Calculated properties

Crystal, Space group, Method, Remark, Result
Na5H4Cl, Immm, HSE06, without LO-TO splitting, highest Γ-point phonon frequency 857 cm⁻¹
BaSr3SbBr5, Imm2, BEEF-vdW, -, cell volume per atom 39.4 Å^3/atom